Relaxed structures from a DFT study of C on B's site at the perfect screw dislocation in BN (F-43m)

They can include metastable forms and reference structures, such as a clean host or a free molecule. Learned potentials proposed many of the starting structures, and made any amorphous part.

The defect in the dipole's cell (B287CN288, charge +1), relaxed in r2SCAN:
576
Lattice="13.5706 -12.5353 1.2763 13.1723 12.5353 -1.2763 0 0 10.2107" pbc="T T T"
N 7.891 5.997 -0.604
B 9.377 6.506 -0.478
N 9.377 8.052 -0.454
N 10.891 3.899 -0.351
N 16.783 6.033 -0.357
B 18.275 6.559 -0.435
N 15.313 3.931 -0.273
B 12.365 4.402 -0.306
B 16.789 4.468 -0.328
N 12.4 6.006 -0.327
C 13.818 6.523 -0.309
N 13.812 8.028 -0.29
B 10.844 8.585 -0.339
B 15.306 8.618 -0.281
N 10.847 10.134 -0.253
N 13.873 1.821 -0.154
B 15.328 2.357 -0.189
N 15.26 10.174 -0.202
B 12.3 10.677 -0.17
N 12.475 -0.292 0.032
N 16.866 -0.234 0.024
B 9.51 0.193 0.012
B 13.915 0.248 -0.015
B 25.086 0.223 0.011
B 2.741 0.282 0.022
B 16.921 -1.809 0.194
N 8.155 -0.385 0.245
B 7.052 0.388 0.243
N 2.708 1.848 0.167
N 11.049 -2.402 0.253
B 4.16 2.397 0.25
N 4.162 3.951 0.339
B 19.945 -3.898 0.511
N 19.943 -2.335 0.463
B 8.089 -1.859 0.48
N 7.134 1.866 0.506
B 22.019 2.333 0.484
N 22.01 3.894 0.513
B 5.64 4.476 0.457
B 7.132 6.537 0.603
B 6.583 -3.897 0.763
N 6.575 -2.336 0.813
B 21.452 -1.857 0.795
N 20.498 1.866 0.771
B 8.653 2.332 0.793
N 8.647 3.897 0.764
B 19.01 4.477 0.817
N 10.138 5.976 0.841
N 19.011 6.029 0.795
N 5.091 -4.418 0.863
N 17.527 3.956 0.935
B 10.133 4.413 0.868
N 14.537 6.03 0.92
B 11.603 6.515 0.94
B 16.056 6.559 0.929
N 21.521 -0.384 1.031
B 20.417 0.389 1.033
B 17.529 2.397 1.026
N 13.101 3.906 0.998
B 14.562 4.426 0.984
N 11.597 8.062 0.951
N 16.034 8.108 0.962
B 13.052 8.596 1.023
B 3.555 -1.809 1.081
N 11.662 1.798 1.08
N 16.075 1.853 1.109
B 13.118 2.328 1.083
N 13.055 10.15 1.077
B 14.509 10.703 1.121
N 25.847 -0.296 1.244
N 10.292 -0.32 1.343
N 14.669 -0.263 1.301
N 3.496 -0.24 1.251
N 19.065 -0.204 1.296
B 11.718 0.22 1.268
B 22.874 0.196 1.267
B 0.544 0.252 1.292
B 4.924 0.322 1.332
B 16.11 0.281 1.254
B 14.708 -1.834 1.433
N 11.859 -10.741 1.473
B 13.318 -10.198 1.473
B 13.267 -3.94 1.55
N 13.253 -2.375 1.47
N 17.688 -2.326 1.549
B 10.301 -1.881 1.526
N 4.908 1.877 1.524
N 13.301 -8.632 1.554
B 14.77 -8.093 1.559
N 14.765 -6.529 1.586
B 11.801 -6.036 1.632
B 16.238 -5.992 1.61
N 11.797 -4.477 1.604
N 16.232 -4.429 1.588
B 17.707 -3.898 1.629
B 19.156 -1.794 1.58
N 22.797 1.779 1.601
B 10.328 -8.124 1.687
N 10.321 -6.565 1.707
N 8.839 -2.42 1.701
B 6.368 2.41 1.708
N 19.215 -6.508 1.757
B 8.833 -3.951 1.773
N 6.392 3.946 1.782
B 7.334 -5.999 1.948
N 20.703 -4.443 1.873
B 21.256 4.44 1.876
N 7.89 5.996 1.947
N 7.332 -4.444 1.956
N 19.755 3.948 2.046
B 7.887 4.44 1.952
B 22.197 -3.947 2.056
N 22.207 -2.418 2.127
B 19.735 2.412 2.121
B 9.377 6.505 2.076
B 18.266 6.559 2.117
N 9.376 8.052 2.099
B 4.348 -3.891 2.199
B 5.792 -1.793 2.247
N 9.43 1.78 2.228
N 10.88 3.889 2.201
B 12.349 4.418 2.248
B 16.783 4.472 2.222
N 12.344 5.989 2.221
N 16.769 6.032 2.188
B 10.844 8.586 2.22
N 4.319 -2.328 2.279
B 23.665 -1.876 2.304
N 18.273 1.882 2.304
B 10.895 2.314 2.283
N 15.308 3.944 2.271
B 13.799 6.536 2.252
N 13.809 8.086 2.269
B 15.285 8.628 2.278
N 10.847 10.136 2.3
N 13.872 1.825 2.397
B 15.325 2.365 2.361
N 15.265 10.186 2.352
B 12.299 10.68 2.386
N 1.299 -0.269 2.527
N 23.66 -0.32 2.486
N 5.699 -0.207 2.532
B 13.915 0.25 2.538
B 18.29 0.324 2.497
N 12.475 -0.291 2.584
N 16.865 -0.233 2.576
B 9.508 0.192 2.564
B 25.086 0.224 2.563
B 2.741 0.282 2.575
N 14.073 -10.716 2.707
B 15.528 -10.17 2.742
B 12.503 -1.86 2.723
B 16.921 -1.808 2.747
N 2.708 1.848 2.719
B 11.093 -10.219 2.825
N 15.517 -8.607 2.825
N 14.013 -4.453 2.837
B 15.482 -3.915 2.831
N 11.049 -2.401 2.806
N 15.463 -2.348 2.752
N 8.154 -0.386 2.798
B 7.05 0.387 2.796
B 4.16 2.397 2.803
N 11.077 -8.65 2.905
B 12.553 -8.116 2.862
B 16.986 -8.067 2.88
N 12.546 -6.553 2.887
N 16.985 -6.508 2.909
B 14.02 -6.016 2.862
B 11.053 -3.958 2.892
N 4.162 3.951 2.892
B 9.576 -6.035 3.03
B 18.464 -5.981 2.985
N 9.576 -4.486 3.007
N 18.46 -4.419 2.965
N 19.943 -2.335 3.015
B 8.088 -1.86 3.033
B 22.018 2.333 3.037
B 5.639 4.476 3.01
B 19.945 -3.898 3.063
N 7.132 1.864 3.059
N 22.009 3.895 3.065
N 8.082 -6.54 3.157
B 7.131 6.537 3.155
B 6.58 -3.898 3.317
B 21.452 -1.856 3.348
N 20.497 1.867 3.324
B 8.65 2.331 3.345
N 8.642 3.895 3.317
N 19.006 6.03 3.347
N 5.088 -4.419 3.416
N 6.574 -2.337 3.366
B 10.126 4.412 3.419
B 19.006 4.478 3.37
N 10.122 5.974 3.398
N 17.523 3.958 3.487
B 14.564 4.447 3.545
N 14.559 6.013 3.508
B 11.593 6.506 3.479
B 16.035 6.55 3.493
N 11.594 8.063 3.503
N 16.03 8.11 3.516
B 3.553 -1.805 3.636
N 21.521 -0.383 3.583
B 20.416 0.39 3.586
N 11.66 1.799 3.632
B 13.116 2.337 3.634
B 17.526 2.4 3.578
N 13.099 3.909 3.55
B 13.06 8.606 3.562
N 13.052 10.162 3.636
N 16.073 1.857 3.66
B 14.508 10.708 3.674
N 25.846 -0.294 3.796
N 3.498 -0.237 3.804
N 19.065 -0.203 3.849
B 11.717 0.221 3.82
B 22.874 0.197 3.82
B 0.543 0.254 3.845
B 16.109 0.284 3.806
N 10.291 -0.32 3.896
N 14.669 -0.261 3.853
B 4.923 0.323 3.885
N 11.859 -10.74 4.025
B 13.318 -10.197 4.025
N 13.253 -2.374 4.022
B 14.708 -1.833 3.986
N 13.301 -8.632 4.106
B 14.771 -8.092 4.112
N 14.765 -6.529 4.139
N 16.232 -4.429 4.14
B 13.267 -3.939 4.102
N 17.688 -2.326 4.102
B 10.3 -1.881 4.079
B 19.155 -1.793 4.133
N 4.907 1.878 4.077
B 10.328 -8.124 4.24
B 11.801 -6.036 4.185
B 16.238 -5.992 4.163
N 11.797 -4.477 4.157
B 17.707 -3.897 4.181
N 22.796 1.779 4.154
N 10.32 -6.565 4.26
N 19.215 -6.508 4.309
B 8.832 -3.951 4.326
N 8.838 -2.42 4.254
B 6.367 2.41 4.26
N 6.39 3.946 4.335
N 20.702 -4.443 4.425
B 21.254 4.441 4.429
B 7.33 -5.999 4.501
N 7.33 -4.444 4.509
B 7.884 4.44 4.504
N 7.885 5.996 4.501
B 22.196 -3.947 4.608
N 19.753 3.949 4.599
B 9.37 6.504 4.627
N 22.206 -2.417 4.68
B 19.734 2.413 4.674
N 16.776 6.033 4.749
B 18.262 6.558 4.672
N 9.373 8.052 4.651
B 4.339 -3.893 4.752
N 4.318 -2.327 4.832
B 5.79 -1.793 4.801
N 9.428 1.779 4.781
B 10.894 2.315 4.834
N 10.878 3.889 4.753
N 15.31 3.938 4.832
B 12.348 4.421 4.796
B 16.781 4.473 4.778
N 12.343 5.987 4.771
B 13.811 6.528 4.796
N 13.81 8.087 4.821
B 10.845 8.585 4.766
B 15.282 8.627 4.827
B 23.665 -1.875 4.857
N 18.272 1.883 4.857
B 15.324 2.369 4.915
N 10.846 10.137 4.853
N 15.264 10.189 4.905
B 12.299 10.683 4.936
N 23.659 -0.318 5.038
B 18.289 0.325 5.05
N 13.871 1.826 4.95
N 1.299 -0.264 5.08
N 12.475 -0.291 5.137
N 5.698 -0.206 5.084
N 16.865 -0.231 5.129
B 9.507 0.192 5.116
B 25.086 0.226 5.116
B 2.741 0.285 5.128
B 13.914 0.252 5.09
N 14.073 -10.715 5.259
B 15.528 -10.17 5.295
N 15.463 -2.347 5.305
B 12.503 -1.859 5.276
B 16.92 -1.808 5.299
B 7.05 0.387 5.349
N 2.708 1.85 5.272
B 11.093 -10.219 5.377
N 15.517 -8.606 5.377
B 12.553 -8.116 5.415
B 16.986 -8.066 5.432
N 12.546 -6.553 5.439
B 14.02 -6.016 5.415
N 14.013 -4.453 5.39
B 11.053 -3.958 5.444
B 15.482 -3.915 5.383
N 11.049 -2.401 5.358
N 8.154 -0.386 5.35
B 4.159 2.398 5.356
N 4.161 3.952 5.445
N 11.076 -8.65 5.458
N 16.985 -6.508 5.462
B 18.464 -5.981 5.537
N 18.46 -4.42 5.517
B 9.575 -6.035 5.582
N 9.575 -4.486 5.559
B 19.944 -3.899 5.616
N 19.942 -2.335 5.568
B 8.087 -1.86 5.585
N 7.132 1.865 5.612
B 22.018 2.333 5.589
N 22.009 3.895 5.618
B 5.638 4.476 5.563
N 8.08 -6.54 5.71
B 7.129 6.537 5.708
B 6.578 -3.898 5.87
N 6.573 -2.336 5.919
B 21.451 -1.856 5.9
N 20.497 1.867 5.876
B 8.649 2.331 5.897
N 8.642 3.895 5.87
B 19.006 4.479 5.924
N 19.006 6.03 5.903
N 5.086 -4.418 5.97
N 17.523 3.958 6.044
B 10.126 4.412 5.969
N 10.121 5.974 5.95
B 11.592 6.506 6.019
B 16.035 6.55 6.048
N 21.52 -0.384 6.136
B 20.416 0.389 6.138
B 17.526 2.4 6.132
N 13.099 3.909 6.105
B 14.564 4.447 6.1
N 14.559 6.013 6.082
N 11.594 8.063 6.052
N 16.029 8.11 6.071
B 13.06 8.605 6.102
B 3.553 -1.805 6.188
N 11.661 1.799 6.185
N 16.073 1.858 6.216
B 13.116 2.337 6.185
N 13.052 10.162 6.188
B 14.509 10.708 6.224
N 10.291 -0.32 6.449
N 14.669 -0.262 6.406
N 25.845 -0.291 6.35
N 3.498 -0.236 6.357
N 19.065 -0.204 6.401
B 11.717 0.222 6.372
B 22.874 0.197 6.372
B 0.543 0.256 6.398
B 4.924 0.324 6.437
B 16.109 0.284 6.359
B 14.708 -1.833 6.538
N 11.859 -10.739 6.578
B 13.318 -10.197 6.578
N 13.253 -2.375 6.575
B 10.3 -1.881 6.631
N 4.908 1.879 6.63
N 13.301 -8.632 6.659
B 14.771 -8.092 6.664
N 14.765 -6.529 6.691
B 11.801 -6.036 6.737
B 16.238 -5.992 6.716
N 11.797 -4.477 6.709
N 16.232 -4.429 6.693
B 13.267 -3.94 6.655
B 17.707 -3.898 6.734
N 17.688 -2.326 6.654
B 19.155 -1.794 6.685
N 22.796 1.779 6.706
B 10.327 -8.124 6.792
N 10.32 -6.565 6.813
N 8.838 -2.42 6.807
B 6.368 2.411 6.813
N 19.213 -6.508 6.862
B 8.832 -3.951 6.878
N 6.391 3.946 6.888
N 20.701 -4.443 6.978
B 21.255 4.44 6.981
B 7.33 -5.999 7.054
N 7.33 -4.444 7.062
B 7.885 4.441 7.057
N 7.888 5.996 7.055
B 22.195 -3.948 7.159
N 22.206 -2.418 7.233
B 19.735 2.412 7.226
N 19.755 3.948 7.152
B 9.373 6.505 7.177
B 18.266 6.559 7.227
N 9.375 8.052 7.204
B 4.339 -3.893 7.304
N 9.43 1.78 7.334
N 10.88 3.889 7.306
B 12.348 4.418 7.345
B 16.782 4.473 7.334
N 12.344 5.989 7.323
N 16.77 6.033 7.31
B 13.799 6.535 7.339
B 10.843 8.585 7.312
N 4.318 -2.326 7.385
B 23.665 -1.875 7.408
B 5.791 -1.793 7.353
N 18.273 1.882 7.41
B 10.895 2.314 7.386
N 15.308 3.945 7.393
N 13.809 8.085 7.372
B 15.285 8.628 7.375
N 10.847 10.135 7.405
N 13.872 1.824 7.504
B 15.325 2.366 7.471
N 15.264 10.186 7.458
B 12.3 10.677 7.487
N 1.299 -0.264 7.633
N 23.66 -0.319 7.591
N 5.699 -0.206 7.637
B 13.915 0.25 7.642
B 18.29 0.323 7.602
N 12.475 -0.291 7.69
N 16.865 -0.234 7.681
B 9.508 0.193 7.669
B 25.086 0.224 7.669
B 2.741 0.285 7.68
N 14.073 -10.714 7.812
B 15.528 -10.169 7.848
B 12.503 -1.86 7.828
N 2.708 1.849 7.825
B 11.093 -10.219 7.93
N 15.517 -8.606 7.93
N 14.013 -4.453 7.942
B 15.482 -3.916 7.936
N 11.049 -2.401 7.911
N 15.463 -2.348 7.857
B 16.921 -1.809 7.851
N 8.154 -0.386 7.903
B 7.051 0.388 7.901
B 4.16 2.398 7.908
N 11.076 -8.65 8.01
B 12.553 -8.116 7.968
B 16.986 -8.066 7.985
N 12.546 -6.553 7.992
N 16.985 -6.508 8.015
B 14.02 -6.016 7.967
B 11.053 -3.958 7.997
N 4.162 3.952 7.998
B 9.576 -6.035 8.135
B 18.463 -5.98 8.09
N 9.576 -4.486 8.112
N 18.459 -4.42 8.07
N 19.942 -2.335 8.12
B 8.088 -1.859 8.137
B 22.019 2.332 8.142
B 5.639 4.477 8.116
B 19.944 -3.898 8.168
N 7.133 1.866 8.165
N 22.009 3.894 8.17
N 8.081 -6.54 8.262
B 7.131 6.537 8.261
B 6.58 -3.898 8.421
N 20.498 1.866 8.428
N 8.647 3.897 8.424
N 5.087 -4.418 8.522
N 6.574 -2.336 8.472
B 21.451 -1.857 8.452
B 8.652 2.333 8.451
B 10.132 4.413 8.523
B 19.01 4.477 8.476
N 10.135 5.975 8.509
N 19.01 6.03 8.454
N 17.526 3.956 8.595
B 11.598 6.516 8.558
B 16.054 6.559 8.609
N 11.596 8.061 8.604
N 16.033 8.109 8.623
B 13.054 8.593 8.642
B 3.554 -1.805 8.739
N 21.521 -0.384 8.689
B 20.417 0.389 8.69
N 11.662 1.798 8.739
B 13.117 2.328 8.739
B 17.528 2.397 8.684
N 13.102 3.905 8.659
B 14.562 4.426 8.663
N 14.534 6.027 8.67
N 13.056 10.146 8.746
N 16.075 1.853 8.767
B 14.51 10.702 8.776
N 25.847 -0.296 8.904
N 3.498 -0.237 8.91
B 11.718 0.22 8.925
B 22.874 0.196 8.925
B 16.11 0.281 8.912
N 10.292 -0.32 9.001
N 14.669 -0.263 8.958
N 19.065 -0.204 8.954
B 0.544 0.253 8.95
B 4.924 0.323 8.99
N 11.859 -10.74 9.131
B 13.318 -10.197 9.131
N 13.253 -2.375 9.128
B 14.708 -1.834 9.091
N 13.301 -8.632 9.212
B 14.77 -8.092 9.217
N 14.765 -6.529 9.244
N 16.232 -4.429 9.246
B 13.267 -3.94 9.207
N 17.688 -2.326 9.207
B 10.301 -1.881 9.184
B 19.155 -1.794 9.238
N 4.908 1.878 9.182
B 10.328 -8.124 9.345
B 11.801 -6.036 9.29
B 16.238 -5.992 9.269
N 11.797 -4.477 9.262
B 17.707 -3.898 9.287
N 22.797 1.778 9.259
N 10.32 -6.565 9.365
N 19.214 -6.508 9.415
B 8.833 -3.951 9.43
N 8.839 -2.419 9.359
B 6.368 2.411 9.366
N 6.392 3.947 9.441
N 20.702 -4.443 9.531
B 21.257 4.44 9.534
B 7.334 -5.999 9.606
N 7.332 -4.444 9.614
B 7.887 4.441 9.61
B 22.196 -3.947 9.712
N 19.756 3.948 9.705
N 22.207 -2.418 9.785
B 19.736 2.411 9.779
B 4.348 -3.891 9.855
N 4.319 -2.327 9.937
B 5.793 -1.792 9.905
N 9.433 1.783 9.887
B 10.899 2.314 9.941
B 23.665 -1.876 9.96
N 18.274 1.881 9.962
N 23.66 -0.32 10.144
N 1.299 -0.27 10.186
N 5.699 -0.206 10.19
B 18.291 0.322 10.155
N 14.074 -10.716 10.365
B 15.528 -10.17 10.401
N 15.463 -2.348 10.41
B 12.503 -1.861 10.381
B 11.093 -10.22 10.483
N 15.517 -8.607 10.483
B 12.553 -8.116 10.521
B 16.986 -8.066 10.538
N 12.546 -6.553 10.545
B 14.02 -6.017 10.52
N 14.013 -4.453 10.495
B 11.053 -3.958 10.55
B 15.482 -3.916 10.489
N 11.077 -8.65 10.563
N 16.985 -6.508 10.567
B 18.464 -5.981 10.643
N 18.46 -4.42 10.623
B 9.576 -6.035 10.688
N 9.576 -4.486 10.665
N 8.082 -6.54 10.815
